gamma-gallium selenide (space group R3m), point defect Hf(Ga) (site 2 of 2), 1 in 14 by PET-OMat-S+D3(BJ) (machine-learned potential) => energy of substitution 0.45 eV
rhombohedral Cd4Se3Te (space group R3m), point defect P(Se) (site 3 of 3), 1 in 12 by MACE-MPA-0 (machine-learned potential) => energy of substitution 1.31 eV
tetragonal NiPtFe2N (space group P4/mmm), point defect Pd(Ni), 1 in 6 by GGA-PBEsol => energy of substitution 0.80 eV
triclinic Nb4Ta2As3P3 (space group P1), point defect Zr(Nb) (site 3 of 4), 1 in 16 by r2SCAN+SOC (remark: doubtful: it includes the strain energy of another functional's geometry) => energy of substitution -0.51 eV
hexagonal LaAlGe (lanthanum aluminum germanide) (space group P6_3/mmc), point defect Sr(La) (site 1 of 2), 1 in 12 by MACE-MPA-0 (machine-learned potential) => energy of substitution 0.90 eV
monoclinic Al7N2As5 (space group Cm), point defect Si(As) (site 3 of 3), 1 in 10 by SevenNet-0 (machine-learned potential) => energy of substitution 1.23 eV
monoclinic Pb3Mg2S5 (space group C2/m), point defect Na(Mg), 1 in 6 by HSE (remark: doubtful: it includes the strain energy of another functional's geometry) => energy of substitution 1.27 eV
rhombohedral MoW4Ta2 (space group R-3m), point defect Re(W) (next to 3 Mo, 4 Ta and 7 W), 1 in 16 by r²SCAN => energy of substitution -0.49 eV